Simulation summary

LaTiSi₂ [No. 31] (-0.5% biaxial strain parallel to (001)) was studied in r2SCAN meta-GGA, where its density of electronic states g(E) within roughly 0.2 eV on either side of the Fermi level equals 0.599 states/eV per atom.

In₄ClSe₂S [No. 8] was studied in DFT (PBE), where its density of electronic states g(E) within roughly 0.2 eV on either side of the Fermi level equals 0.497 states/eV per atom.

Within DFT-LDA, LiGa [Fd-3m] (remark: doubtful) is found to have a density of electronic states g(E) within roughly 0.2 eV on either side of the Fermi level of 0.112 states/eV per atom.

InAlNSb [P3m1] (+3% shear strain between [11-20] and [1-100]) was studied in PBEsol+D3, where its density of electronic states g(E) within roughly 0.2 eV on either side of the Fermi level equals 0.237 states/eV per atom.

GaGe [No. 119] was studied in PBEsol+SOC, where its density of electronic states g(E) within roughly 0.2 eV on either side of the Fermi level equals 0.444 states/eV per atom.

Within DFT (PBE), L10 FePt [P4/mmm] is found to have a density of electronic states g(E) within roughly 0.2 eV on either side of the Fermi level of 0.672 states/eV per atom, an average band velocity magnitude at E_F of 5.023 10⁵ m/s, a spin polarization around the Fermi energy of -41.09 %, a shear modulus (VRH average) of 93.94 GPa, an aggregate Young's modulus Y (VRH) of 244.3 GPa and a C11 of 381.7 GPa.

Within r2SCAN meta-GGA, a two-dimensional structure of NbWS₄ (ε_biax = +0.8% in plane) is found to have a density of electronic states g(E) within roughly 0.2 eV on either side of the Fermi level of 0.380 states/eV per atom, an E_strain of 2.159 meV per atom and a mean in-plane 2D stress (positive = tensile) of 1.318 N/m.

HfPtSi₄ [No. 38] (P = 4 GPa) was studied in DFT (PBE), where its density of electronic states g(E) within roughly 0.2 eV on either side of the Fermi level equals 0.473 states/eV per atom.

Mo6PtAl [Pm-3] was studied in LAK, where its density of electronic states g(E) within roughly 0.2 eV on either side of the Fermi level equals 0.485 states/eV per atom.

rhombohedral Bi [R-3m] (+1.5% uniaxial strain along [1-100]) was studied in PW91 (remark: doubtful), where its density of electronic states g(E) within roughly 0.2 eV on either side of the Fermi level equals 0.073 states/eV per atom.

IrTe₂ [No. 164] (+3% biaxial strain parallel to (0001)) was studied in optB88-vdW, where its density of electronic states g(E) within roughly 0.2 eV on either side of the Fermi level equals 0.729 states/eV per atom, its average band velocity magnitude at E_F equals 4.436 10⁵ m/s, its E_strain equals 20.75 meV per atom and its mean in-plane normal stress in the tension-positive convention equals 3.999 GPa.

TiMoCN [No. 156] (+0.5% [11̄00] uniaxial strain) was studied in r2SCAN meta-GGA, where its density of electronic states g(E) within roughly 0.2 eV on either side of the Fermi level equals 0.343 states/eV per atom.